Crystal  Symmetry  System  Theory  Result
Ni4AuCuSn2  R-3m  Al substituting for Sn, 1 in 8  r2SCAN  a 4.218 Å; lattice parameter c 21.05 Å; average distance from the impurity site to the 14 nearest atoms 2.727 Å; relative change in mean atomic volume -1.374 %
magnesium tin nitride  P-6m2  -  PBE  a 3.737 Å; lattice parameter c 4.400 Å
Pt3TeSSe4  Cm  -  r2SCAN+D3(BJ)  a 12.35 Å; unit-cell edge length b 3.751 Å; lattice parameter c 8.407 Å
FeSr2O3Cl  P4/nmm  nitrogen on the oxygen site (next to 2 Fe), 8.33% N doping  PBEsol  a 3.862 Å; lattice parameter c 14.36 Å; average distance from the impurity site to the 2 nearest atoms 1.867 Å; relative change in mean atomic volume -0.385 %
Ni3In2Bi2  C2/m  -  PBEsol  a 12.56 Å; unit-cell edge length b 4.133 Å; lattice parameter c 5.378 Å; density 10.30 g/cc; avg. NN distance rNN 2.609 Å; lattice angle β of the conventional cell 107.9 deg
GeSi5N8  I-4  carbon on the nitrogen site (next to 1 Ge and 2 Si), 12.5% C doping  PBEsol  a 6.551 Å; lattice parameter c 6.593 Å; average distance from the impurity site to the 3 nearest atoms 1.832 Å; relative change in mean atomic volume 2.196 %
Al8P3As2Sb3  P3m1  selenium on the arsenic site (site 2 of 2), substitution level 1/6  PBE  a 4.127 Å; lattice parameter c 27.05 Å; average distance from the impurity site to the 4 nearest atoms 2.593 Å; relative change in mean atomic volume 0.488 %
Al2Mg  Cmcm  nickel on the aluminum site (next to 6 Al and 6 Mg), substitution level 1/24  PBE  a 4.088 Å; unit-cell edge length b 12.75 Å; lattice parameter c 4.219 Å; average distance from the impurity site to the 12 nearest atoms 3.003 Å; relative change in mean atomic volume -0.207 %
WTaS2Se2  P3m1  chromium on the tantalum site, substitution level 1/4  PBE+D3(BJ)  a 3.266 Å; lattice parameter c 12.35 Å; average distance from the impurity site to the 6 nearest atoms 2.429 Å; relative change in mean atomic volume -1.614 %
MoW2S3Se3  -  freestanding sheet  PBEsol  a 3.208 Å; unit-cell edge length b 16.64 Å; avg. NN distance rNN 2.433 Å; vertical distance between the top and bottom atoms 3.422 Å; average distance between S and its 3 nearest neighbours 2.396 Å
SnSi2Ge3  Cm  Sb substituting for Ge (next to 2 Si and 2 Sn), under +2.4% of biaxial strain in the (001) plane, 1 in 15  PBE  a 7.119 Å; unit-cell edge length b 12.58 Å; lattice parameter c 4.194 Å; average distance from the impurity site to the 4 nearest atoms 2.731 Å; relative change in mean atomic volume 0.787 %
4H-germanium carbide  -  -2% biaxial strain in the (0001) plane  PBEsol  a 3.157 Å; lattice parameter c 10.66 Å